Calculated properties

Compound; Space group; System; Method; Remark; Result
clean Si(001)-2×1, strained by +3.0% in its plane; -; neutral Pb atom on Si's site, 2.51 nm² cell; HSE06-D3(BJ)//r2SCAN+rVV10; r2SCAN+rVV10 missed its lab check; segregation energy from the ninth atomic layer to the sixth atomic layer (negative if favourable) -0.02 eV
Si(111) surface, reconstructed (2×2) with adatoms and rest atoms and initially bare, after adsorbing 0.7 HF per square nanometre; -; 1.53 nm² slab cell; r2SCAN+rVV10; a rebuilt layer, which a real surface needn't reach; "mean Bader charge before the modification (surface Si bonded to 1 F of the added atoms) -0.13 e; mean Bader charge after the modification (surface Si bonded to 1 F of the added atoms) 0.83 e; mean length of the intact back bonds to Si before the modification (surface Si bonded to 1 F of the added atoms) 2.398 Å; mean length of the intact back bonds to Si after the modification (surface Si bonded to 1 F of the added atoms) 2.374 Å"
the gas-phase ligand exchange PtCl2(CO)2 + Ga(CH3)3 → Pt(CH3)Cl(CO)2 + Ga(CH3)2Cl; -; -; ωB97M-V//ωB97X-D3(BJ); not checked against measurements; activation enthalpy at 298 K (from separated reactants, singlet path) 29.4 kJ/mol
a-In–Ga–Zn–O with cation ratio In:Ga:Zn = 1:2:1; -; "O atom (neighbours Ga at 1.79 Å (which has 3 O), Ga at 1.87 Å (4 O), Zn at 2.01 Å (4 O); 3.62 Å from the defect) at an O vacancy (charge +2; the missing O was bonded to 1 In, 1 Ga and 1 Zn; nearest metals In at 2.1 Å, Zn at 2.3 Å, Ga at 2.6 Å, Ga at 3.7 Å and Ga at 3.9 Å)"; LAK ΔSCF on r2SCAN geometries; "not checked against measurements; a learned potential made the glass; without the cell's charged background, about 0.2 eV higher per unit of positive charge"; core-level O 1s binding-energy shift (relative to its element's mean in the defect-free film) 0.68 eV
Ru2Al3 intermetallic; I4/mmm; vacancy-mediated nickel diffusion, substitutional on the Al site, paired with V_Al; r2SCAN; "not checked against measurements; an upper bound; activation energies built on it missed their lab check"; "migration barrier (within the (001) plane) 0.97 eV; upper bound on the migration barrier (in all three dimensions) 2.55 eV; top of the highest hop in which the guest moves (above the lowest guest-vacancy pair) 0.49 eV"
wz-AlN with Zr and compensating vacancies on 6.25% and 2.08% of the cation lattice sites, respectively; -; (0001) epitaxial film, -3% biaxial strain, alloy modeled by one Al44Zr3N48 SQS, polarization reversal of 48 formula units along the lowest path found without constraints; r2SCAN+rVV10; -; "volume per cation site (at the transition state) 20.97 Å³; c/a ratio (at the transition state) 1.699; theoretical band gap (at the transition state) 3.33 eV"
baddeleyite-type HfO2; -; fluorine-niobium pair (FO–NbHf), charge -1, spin 1/2, on the O site with 3 Hf at a mean 2.08 Å, about C1 symmetry, nucleus: Nb with 6 O at 2.10 to 2.28 Å and 1 F at 2.24 Å, part of the defect and with the most spin; r2SCAN on HSE06 geometries; "transition-metal guests' couplings missed their lab check; this charge is never the stable one; much of the isotropic part may be the PAW potential's error; the PAW potential put a test molecule's isotropic part far off; the orbital term is left out, and may be large; in a test radical the isotropic part was over 25% off the all-electron value"; isotropic ⁹³Nb hyperfine coupling a -393 MHz
A-type La2O3; -; silicon-hydrogen pair (Si_{La}–H_{i}), charge +2, C1 but nearly Cs symmetry, local vibrational mode: the 4th highest of 7, a bend or wag of H across its bond to O; r2SCAN; may depend on the cell's size and k-points; "isotope shift of the harmonic wavenumber (D in place of the defect's H) -228.3 cm-1; harmonic H/D wavenumber ratio (D in place of the defect's H) 1.377; isotope shift of the harmonic wavenumber (³⁰Si in place of ²⁸Si at the defect's Si) -1.0 cm-1"